Calculated properties

Crystal & Symmetry & System & Theory & Remark & Isotropic ⁶⁹Ga hyperfine coupling a [MHz] & Axial ⁶⁹Ga hyperfine coupling b (A∥ = a + 2b) [MHz] \\
\hline
wurtzite gallium mononitride & P6$_{3}$mc, no. 186 & Pt-on-Ga substitution, charge -1, spin 1, about C3v symmetry, nucleus: Ga with 4 N at 1.90 to 1.96 Å, 3.42 Å from the atom with the most spin, mean of 3 alike & r2SCAN on HSE06 geometries & the isotropic part lacks core polarization; in a test radical the isotropic part was over 25% off the all-electron value & -18.1 & 0.66 \\